Simulation summary

Q: What does rev-vdW-DF2 give for interstitial O at the coincidence interface of C54 TiSi2(001) with two sheets of graphene (one solute atom per 0.59 nm², matched at 1:4 surface cells, rotated by 0.1°, graphene strained by -2.8% and -3.4%, with a the shortest axis and c the longest) (remark: the same calculation in r2SCAN missed its lab check; an idealized interface, with no sites tried inside the graphene; on the faces it's nearly two separate defects; the fracture surfaces are metastable)?
A: The Rice-Wang change in the work of separation per solute atom (negative if embrittling) (solute on the TiSi2 fracture surface) is -0.68 eV.

Task: estimate the RPBE+D4 result for N at the Mo(110)/bilayer graphene coincidence interface (one solute atom per 1.12 nm², matched at 16:22 surface cells, rotated by 6.2°, graphene strained by -0.1% and -2.6%) (remark: the same calculation in r2SCAN missed its lab check; an idealized interface, with no sites tried inside the graphene; its dispersion energy is unsure; its electronic state is unsure).
Answer: Rice-Wang change in the work of separation per solute atom (negative if embrittling) (solute on the graphene fracture surface) 5.10 eV